[PBEsol at r2SCAN's lattice] wurtzite GaN, F–Ca complex (Fᵢ–Ca_{Ga}), q = -2, point group Cs (remark: further local modes may be missing): mean distance from F to 2 Ga neighbours (for the defect's F) = 2.011 Å